Computed values

Crystal & Symmetry & System & Method & Remark & Result \\
\hline
HfRhBi & F-43m & - & PBEsol & - & direction-averaged hole mass m$_h$ (harmonic mean) 0.211 mₑ; isotropic shear modulus μ (Hill approximation) 55.86 GPa; E$_{VRH}$ 148.1 GPa; elastic stiffness constant C$_{11}$ 217.6 GPa; elastic stiffness constant C$_{12}$ 103.2 GPa \\
orthorhombic Be$_2$Cd$_2$STe$_3$ & Pmm2 & - & AM05 & - & direction-averaged hole mass m$_h$ (harmonic mean) 0.270 mₑ \\
tetragonal SrCaCl$_4$ & P4/nmm & (2,2) superlattice & r2SCAN & doubtful & direction-averaged hole mass m$_h$ (harmonic mean) 1.078 mₑ \\
Mg2CdZnO4 & R3m & - & MGGAC & - & direction-averaged hole mass m$_h$ (harmonic mean) 1.184 mₑ \\
RbHgBiF6 & P312 & - & PBEsol & doubtful & direction-averaged hole mass m$_h$ (harmonic mean) 5.241 mₑ \\
tetragonal CsCaAs & P4/nmm & - & PBEsol & doubtful & direction-averaged hole mass m$_h$ (harmonic mean) 1.022 mₑ \\
Al3 Ga1 In1 Sb5 & R3m & - & r2SCAN+D3(BJ) & - & direction-averaged hole mass m$_h$ (harmonic mean) 0.146 mₑ \\
LiHfIrGe & F-43m & - & r2SCAN & - & direction-averaged hole mass m$_h$ (harmonic mean) 0.613 mₑ \\
trigonal GeInSbSe & P3m1 & - & r2SCAN+D3(BJ) & - & direction-averaged hole mass m$_h$ (harmonic mean) 0.198 mₑ \\
orthorhombic Sr$_3$SiO & Imma & - & rMGGAC & - & direction-averaged hole mass m$_h$ (harmonic mean) 0.197 mₑ \\
trigonal NaIrSe$_2$ & P$\bar{3}$m1 & - & TASK & - & direction-averaged hole mass m$_h$ (harmonic mean) 0.899 mₑ \\
tetragonal Li$_2$TlAsS$_4$ & I$\bar{4}$2m & - & r2SCAN+rVV10 & doubtful & direction-averaged hole mass m$_h$ (harmonic mean) 0.723 mₑ \\
cubic MgK$_2$ZnH$_6$ & Fm$\bar{3}$m & - & PBEsol & doubtful: the gap is so narrow that the bands may be inverted & direction-averaged hole mass m$_h$ (harmonic mean) 0.442 mₑ \\
RbK2TlCl4 & #10 & - & HSE06 & doubtful & direction-averaged hole mass m$_h$ (harmonic mean) 1.864 mₑ \\
monoclinic Mg$_4$HgO$_5$ & C2/m & - & PBEsol & - & direction-averaged hole mass m$_h$ (harmonic mean) 2.370 mₑ; isotropic shear modulus μ (Hill approximation) 72.29 GPa; E$_{VRH}$ 186.6 GPa; polycrystalline Poisson's ratio ν (Hill average) 0.291; polycrystalline longitudinal sound velocity 6.384 km s⁻¹ \\
orthorhombic LaWN$_3$ & Pmc2$_1$ & - & r2SCAN & - & direction-averaged hole mass m$_h$ (harmonic mean) 0.782 mₑ \\
tetragonal Ba$_4$BiTe$_2$Br & I4/mmm & - & PBEsol & - & direction-averaged hole mass m$_h$ (harmonic mean) 0.267 mₑ; isotropic shear modulus μ (Hill approximation) 16.03 GPa; E$_{VRH}$ 40.46 GPa; elastic stiffness constant C$_{11}$ 73.83 GPa; elastic stiffness constant C$_{12}$ 7.51 GPa \\
CaMgTl2Cl6 & R-3 & - & r2SCAN & - & direction-averaged hole mass m$_h$ (harmonic mean) 2.018 mₑ \\
monoclinic LaAlSeS & Pm & - & r2SCAN & - & direction-averaged hole mass m$_h$ (harmonic mean) 0.625 mₑ; highest phonon frequency at q = 0 for the cell used in the calculation 401.6 cm-1 \\
monoclinic Ca$_5$SeS$_3$Te & Cm & - & r2SCAN & - & direction-averaged hole mass m$_h$ (harmonic mean) 0.521 mₑ \\
trigonal MgSnS$_2$ & P3m1 & - & SCAN & - & direction-averaged hole mass m$_h$ (harmonic mean) 0.761 mₑ \\
AuPbAs & R3m & - & r2SCAN & doubtful: the gap is so narrow that the bands may be inverted & direction-averaged hole mass m$_h$ (harmonic mean) 0.193 mₑ \\
tetragonal Y$_3$Sc$_2$AlN$_6$ & P4/mmm & - & r2SCAN & - & direction-averaged hole mass m$_h$ (harmonic mean) 0.389 mₑ \\
trigonal SnGeSi$_4$ & P3m1 & - & TASK & - & direction-averaged hole mass m$_h$ (harmonic mean) 0.172 mₑ \\